Calculated properties

## La_Ta in an amorphous-Ta2O5 stack between TiN(001) electrodes carrying 5.2×10¹⁴ additional O per cm², 2.9 Å from the electrode's outer plane at interface 1, at a site bonded to 1 N + 6 O, 8.6×10¹³ per cm²
LAK results
remark: one site in one model; includes a wider rearrangement of the stack; not checked against measurements
formation energy at the electrode's Fermi level (against double hcp La and bcc Ta): -1.57 eV

## substitutional Al_Hf in the TiN(001)-electrode/a-HfO2/TiN(001)-electrode stack, 3.2 Å from the electrode's outer plane at interface 1, in the amorphous HfO2, at a site bonded to 1 N + 5 O, 8.6×10¹³ per cm²
DFT (PBEsol) results
remark: one site in one model; the defect moves or rebonds away from this site; includes a wider rearrangement of the stack; not checked against measurements
defect formation energy with EF at the electrode's Fermi level, referenced to bulk fcc Al and hcp Hf: 1.36 eV

## Si-for-Ru substitution in a stack of amorphous Al2O3 between Ru(0001) electrodes, in the electrode's outer plane at interface 1, at a site bonded to 1 O + 9 Ru, 10.5×10¹³ per cm²
DFT (PBEsol) results
remark: one site in one model; not checked against measurements
formation energy at the electrode Fermi level, referenced to Si and hcp Ru: -1.79 eV

## H interstitial defect in a-HfO2/a-SiO2 sandwiched by two TiN(001) electrodes with 1.7 excess O/nm², 4.0 Å from the electrode's outer plane at interface 1 (with the amorphous HfO2), in the amorphous HfO2, 8.6×10¹³ per cm²
DFT (r2SCAN) results
remark: one site in one model; includes a wider rearrangement of the stack; only one void was searched; not checked against measurements
defect formation energy at the electrode Fermi level, referenced to H2 molecules: 0.03 eV

## Al_Hf in the Mo(110)–m-HfO2(010)–Mo(110) capacitor stack, 5.5 Å from the electrode's outer plane at interface 1, in the monoclinic HfO2, at a site bonded to 7 O, 9.4×10¹³ per cm²
LAK results
remark: one site in one model; not checked against measurements
defect formation energy with EF at the electrode's Fermi level, referenced to bulk fcc Al and hcp Hf: 1.96 eV

## Al_Hf in the Ru(0001)/a-HfO2/Ru(0001) stack, 5.5 Å from the electrode's outer plane at interface 1, in the amorphous HfO2, at a site bonded to 8 O, 10.5×10¹³ per cm²
hybrid DFT (HSE06) results
remark: one site in one model; includes a wider rearrangement of the stack; run without spin; a hybrid's energy for a metal is a doubtful reference; not checked against measurements
defect formation energy with EF at the electrode's Fermi level, referenced to bulk fcc Al and hcp Hf: 1.92 eV